{"compound": "SnCuAg2Se4", "space_group": "I-4", "method": "r2SCAN+rVV10", "states at Fermi level with spin-orbit coupling [per eV per atom]": 0.60}